At the ensemble Monte Carlo (on r²SCAN's valleys corrected by HSE06) level, Ga3AlN4 [Pm] shows a mean velocity of electrons over their first 50 nm at 300 kV/cm of 3.22 10⁷ cm/s and a drift velocity of electrons at 300 kV/cm of 2.81 10⁷ cm/s. According to ensemble Monte Carlo (on r²SCAN's valleys corrected by HSE06), InGa2N3 [Cmc21] has a mean velocity of electrons over their first 50 nm at 300 kV/cm of 4.52 10⁷ cm/s and a drift velocity of electrons at 300 kV/cm of 2.18 10⁷ cm/s.